Computed values

HSE06@PBE gives SrAl2HfO6 (Imm2) a theoretical band gap of 5.94 eV.